| crystal | symmetry | system | functional | remark | result |
|---|---|---|---|---|---|
| palmierite-type Ba₃Nb₂O₈ | - | As replacing O (2-fold site), 1/16 substitution | GGA-PBEsol | - | net spin moment of the cell 1 μB; largest spin moment on one atom 0.374 μB |
| In3Ga5Se4S4 | P1 | As substituting for S (site 2 of 4), 1 in 8 | LDA | doubtful | net spin moment of the cell 0.067 μB; largest spin moment on one atom 0.012 μB |
| La3MnAlS7 | P63 | Y substituting for La, 1 in 6 | GGA-PBEsol | not the ground state | net spin moment of the cell 10 μB; largest spin moment on one atom 4.160 μB |
| cotunnite hafnia | - | Gd replacing Hf, 6.25% Gd doping | TM | doubtful | net spin moment of the cell 6.12 μB; largest spin moment on one atom 6.711 μB |
| MnSbS₂Cl | Pnma | P replacing S (5-fold site), 1/16 substitution | r2SCAN+rVV10 | not the ground state | net spin moment of the cell 39 μB; largest spin moment on one atom 4.478 μB |
| rhombohedral beta-CuCNS | - | Ti replacing Cu, 1/16 substitution | LDA | - | net spin moment of the cell 3.002 μB; largest spin moment on one atom 1.701 μB |
| ε-indium monoselenide | - | B replacing Se (site 2 of 2), 1/16 substitution | optB86b-vdW | - | net spin moment of the cell 0.997 μB; largest spin moment on one atom 0.204 μB |
| indium lead bromide In₂PbBr₆ | R3 | Hg replacing In (site 1 of 2), 1/8 substitution | r²SCAN | - | net spin moment of the cell 1 μB; largest spin moment on one atom 0.129 μB |
| scandium indium gallium nitride Sc₅In₂GaN₈ | Cm | neutral In-site vacancy (site 2 of 2), 32-atom simulation cell | r²SCAN | doubtful: the moment doesn't fit the electron count, so bands are partly filled on this k-mesh | net spin moment of the cell 2.303 μB; largest spin moment on one atom 0.326 μB |
| LaOH | F-43m | P replacing O, 1/8 substitution | PBEsol+SOC | - | net spin moment of the cell 0.996 μB; largest spin moment on one atom 0.256 μB; largest orbital moment on one atom, in size 0.005 μB |
| lanthanum stannate pyrochlore | - | Ta replacing La, 1/8 substitution | r2SCAN+D3(BJ) | doubtful: the moment doesn't fit the electron count, so bands are partly filled on this k-mesh | net spin moment of the cell 1.889 μB; largest spin moment on one atom 0.449 μB |
| rubidium lithium lead chloride RbLiPbCl₆ | P312 | neutral Cl self-interstitial, 27-atom simulation cell | r²SCAN | - | net spin moment of the cell 1 μB; largest spin moment on one atom 0.208 μB |
| Cd2SnO4 | C2/m | neutral Cd vacancy, 28-atom cell | BLYP | - | net spin moment of the cell 2 μB; largest spin moment on one atom 0.511 μB |
| YAlGeO5 | Pbam | N substituting for O (next to 2 Ge), 1 in 20 | LDA | - | net spin moment of the cell 1.002 μB; largest spin moment on one atom 0.411 μB |
| magnesium nickel oxide Mg₃Ni₅O₈ | R-3m | Cu replacing Ni (site 1 of 3), 1/10 substitution | r²SCAN | not the ground state | net spin moment of the cell 17 μB; largest spin moment on one atom 1.674 μB |
| chalcopyrite copper aluminum disulfide | - | Ir replacing Al, 1/8 substitution | BLYP | - | net spin moment of the cell 1.998 μB; largest spin moment on one atom 0.928 μB |